DFT results

Compound; Space group; Method; Result; experiment
CaN4Nb2; Cmcm; r2SCAN; energy spacing of the two uppermost valence bands 0.37 eV; -
Ba3HfIr2O9; P6_3/mmc; r2SCAN; "Ba 5d partial density of states at the Fermi level per eV per Ba atom 0.004; Hf 5d partial density of states at the Fermi level per eV per Hf atom 0.012; Ir 5d partial density of states at the Fermi level per eV per Ir atom 0.20; O 2p partial density of states at the Fermi level per eV per O atom 0.038"; -
S; Cc; r²SCAN+rVV10; "distance to the convex hull 84 meV/atom; cohesive energy of the solid 2.99 eV per atom; mass density 1.78 g cm⁻³"; "S (Fddd): cohesive energy = 2.85 eV per atom (0 K); S (S8 molecular solid, Fddd): density = 2.07 g/cm³ (298 K)"
Fr3NdO6Sb2; P-3m1; r2SCAN; "NN Sb–O separation 1.95 Å; NN Nd–O separation 2.40 Å; NN Fr–O separation 3.21 Å"; -
C12H21NO2; P-1; r²SCAN+rVV10 shifted to the HSE06 gap; "energy at which direct absorption first reaches 1 per micrometre 4.80 eV; theoretical absorption edge offset above Eg 0.55 eV; energy at which direct absorption first reaches 10 per micrometre 5.01 eV; α_direct at λ = 589 nm 0.00 per μm; ideal solar cell efficiency for a 0.5 μm thick absorber with direct absorption only 0.0 %"; -
CeN2SbU; I4mm; r2SCAN; maximum spin moment within an atomic sphere 1.05 μB; -
TlErTe2; R-3m; r²SCAN+rVV10; energy spacing of the two uppermost valence bands 0.91 eV; -
Cs4F19H2Hf3Na; P2_1/m; r²SCAN shifted to the HSE06 gap; "principal refractive index at 589 nm (18° from a) 1.48; refractive index along the b axis at 589 nm 1.49; RI at 589 nm (38° from the c axis) 1.49"; -
AlPtRh; I4mm; r2SCAN; "number of 4d electrons per rhodium atom in filled states 8.4; mean energy of the filled rhodium 4d states measured from the Fermi level -2.39 eV; number of 5d electrons per platinum atom in filled states 9.0; mean energy of the filled platinum 5d states measured from the Fermi level -3.69 eV; number of 3p electrons per aluminum atom in filled states 2.1; mean energy of the filled aluminum 3p states measured from the Fermi level -4.73 eV"; -
C5H9BCl3CuNO3; Cc; HSE06; theoretical VBM–CBM gap 3.4 eV; -
In4Sc5; P6_3/mcm; r2SCAN; "number of 3d electrons per scandium atom in filled states 1.8; mean energy of the filled scandium 3d states measured from the Fermi level -1.37 eV; number of 5s electrons per indium atom in filled states 1.2; mean energy of the filled indium 5s states measured from the Fermi level -5.72 eV; number of 5p electrons per indium atom in filled states 2.5; mean energy of the filled indium 5p states measured from the Fermi level -2.14 eV"; -
AlScV; Imma; r2SCAN; "Sc 3d partial density of states at the Fermi level per eV per Sc atom 0.90; V 3d partial density of states at the Fermi level per eV per V atom 0.78; Al 3p partial density of states at the Fermi level per eV per Al atom 0.25"; -
In5PtSr; P4/mmm; r2SCAN; "NN Pt–In separation 2.82 Å; dNN(In–In) 3.00 Å; NN Sr–In separation 3.33 Å"; -
Ca2Ir2Al3; C2/m; r2SCAN; "colour parameter L* 75; redness (a*) -1; CIE b* 4; CIELAB chroma 4"; -
ordered Cu2Se2.5S0.5; Pmmn; r2SCAN; "Cu 3d partial density of states at the Fermi level per eV per Cu atom 0.48; Se 4p partial density of states at the Fermi level per eV per Se atom 0.70; S 3p partial density of states at the Fermi level per eV per S atom 0.70"; -
F6KRb4; R-3c; r2SCAN; "worst-axis ρ0λ 132 ×10⁻¹⁶ Ω m²; transport spin polarisation -100 %"; -